First-principles data

intergranular aluminum vacancy transport in CsCl-type RuAl along the Σ3 (112)[1-10] symmetrical tilt boundary by r2SCAN meta-GGA (remark: not checked against measurements) -> migration barrier (along [1-10]) 3.03 eV
amorphous In-Ga-O with In:Ga = 1:1, In atom (neighbours O at 2.12, 2.15, 2.18, 2.20, 2.26 and 2.34 Å; nearest metal Ga at 3.05 Å; 4.8 Å from the defect) at an O vacancy (charge +1; the missing O was bonded to 1 In and 2 Ga; nearest metals Ga at 1.7 Å, Ga at 1.8 Å, In at 2.5 Å, In at 3.5 Å and In at 3.8 Å) by HSE06 on r2SCAN geometries (remark: a learned potential made the glass; this form is never the stable one in HSE06) -> net s spin on the atom (in its PAW sphere) 0.002 electrons, net p spin on the atom (in its PAW sphere) 0.001 electrons, net d spin on the atom (in its PAW sphere) 0.001 electrons
CCHC/Al3Ta(110) (Al-terminated) by rev-vdW-DF2 -> shortest bond from adsorbate C to surface Al 1.95 Å, shortest bond from adsorbate C to surface Ta 2.45 Å, C-C bond length within the adsorbate 1.41 Å, C-H bond length within the adsorbate 1.10 Å
non-crystalline Si3N4 with 4.3 surface NH2 and 4.3 surface NH per square nanometer, MoCl5 adsorbed on a full inhibitor layer of butylamine (bound by BuNH2 → C4H11N*; 1.7 per nm²), cell footprint 1.16 nm² by transition-state theory on HSE06-D3(BJ)//r2SCAN+rVV10 (remark: not checked against measurements; its electronic state is in doubt; one patch of a glass that a learned potential made; the slab has a lower form; with estimated vibrations) -> Arrhenius activation energy of molecular desorption (400 °C) 2.64 eV, log10 of the rate constant of molecular desorption in s⁻¹ (250 °C) -6.3, log10 of the rate constant of molecular desorption in s⁻¹ (400 °C) -0.7, log10 of the rate constant of molecular desorption in s⁻¹ (550 °C) 2.9
gaseous SiCpH2, name: (cyclopentadienyl)dihydridosilicon by ωB97X-D3(BJ) -> zero-point energy 2.717 eV
amorphous 4:1:1 indium-gallium-zinc oxide, O atom (bonded to 1 In, 2 Ga and 1 Zn; 2.83 Å from the defect) at an O vacancy (charge 0; the missing O was bonded to 1 In, 1 Ga and 2 Zn; nearest metals Ga at 1.6 Å, In at 1.7 Å, Zn at 2.4 Å, Zn at 2.5 Å and Zn at 3.5 Å) by r2SCAN meta-GGA (remark: such values missed their lab check; a learned potential made the glass) -> quadrupole coupling C_Q of ¹⁷O 3.06 MHz, field-gradient asymmetry η 0.85
gaseous MoCp(NH2)2, name: diamido(cyclopentadienyl)molybdenum by ωB97M-V//ωB97X-D3(BJ) (remark: a ground state's spin is unsure) -> Mo 4d share of the extra electron's orbital in the relaxed anion 74 %, Mo 5s share of the extra electron's orbital in the relaxed anion 15 %, C 2p share of the extra electron's orbital in the relaxed anion 7 %, root-mean-square radius of the extra electron's orbital in the relaxed anion 1.7 Å
HCOOH* → HCO* + OH* on Mo(110) by harmonic transition-state theory on RPBE//rev-vdW-DF2 -> log10 of the forward rate constant in s⁻¹ (200 °C) 11.4, log10 of the forward rate constant in s⁻¹ (300 °C) 11.8, log10 of the forward rate constant in s⁻¹ (400 °C) 12.0, log10 of the backward rate constant in s⁻¹ (300 °C, per site at unit coverages) -1.2, log10 of the reaction probability per collision from the gas (300 °C) -0.5